Calculated properties

aluminum impurity at the CSL Σ9 (221)[1-10] symmetric tilt boundary in fcc rhodium, substituting for Rh 0.6 Å from the boundary plane, one solute atom per 0.87 nm² by DFT-r2SCAN (remark: this method missed its lab check) -> dopant or impurity segregation energy, bulk Rh substitutional site as zero (negative if trapped) 0.02 eV